Simulation summary

a single W adatom on bare Si0.5Ge0.5(100), with buckled dimers (p(2×2)) (adsorbate–surface reactions permitted) was studied in r2SCAN+rVV10 (remark: this method missed its lab check; may include a change of the surface itself; it reacts with the surface, and a lower structure may well be missing), where its single-atom adsorption strength relative to the gas-phase atom (higher = more strongly bound) equals 5.61 eV. Within PBE0-D3(BJ) on r2SCAN+rVV10 geometries, the reaction B-N + HCl → B-Cl + H-N of one molecule with one B-N bond in amorphous BN with sp² bonding (local geometry of one bond selected for a low transition state: length 1.44 Å, B–N–B angles involving it 106° and 112°, 3 N nearest neighbours at the attacked B, 3 B at the leaving N) (remark: the glass is a bond-switching model) is found to have a calculated gamma-point energy gap of the simulation cell before exposure to the molecule of 4.03 eV, a calculated supercell band gap at Γ with the unreacted molecule nearby of 4.02 eV and a calculated Eg(Γ) of the product cell of 4.03 eV. Within HSE06-D3(BJ)//r2SCAN+rVV10, the reaction N-H* + N-Ta(NH2)4* → (N)2Ta(NH2)3* + NH3 (condensation; following N-H* + TaCl5 → N-TaCl4* + HCl and then N-TaCl4* + NH3 → N-TaCl3(NH2)* + HCl and then N-TaCl3(NH2)* + NH3 → N-TaCl2(NH2)2* + HCl and then N-TaCl2(NH2)2* + NH3 → N-TaCl(NH2)3* + HCl and then N-TaCl(NH2)3* + NH3 → N-Ta(NH2)4* + HCl; the grafted Ta is bonded to one N of the surface) on NH₂/H-terminated AlN(101̄0), with one NH₂ per surface Al and one H per surface N (slab model with a 0.93 nm² lateral cell) (remark: not checked against measurements; a surface group had already gained or lost an atom, unlike in the equation; the path ends above the lowest product, and the step's own rise may be far lower; the starting fragment isn't quite the equation's) is found to have a max(Ej − Ei) over all states i and later states j of the reaction path, including the desorbed state of 1.17 eV. Within CCSD(T)//ωB97X-D3(BJ), bond scission in a free ZrF₄(OH₂) molecule to form ZrF₄ and H₂O (remark: not checked against measurements) is found to have a bond dissociation energy at 0 K of 0.71 eV.